HSE06@PBE predicts that a sheet of Sb3GaSe4Te2 (-0.5% biaxial strain in its plane) (remark: doubtful) has an EA of 4.53 eV.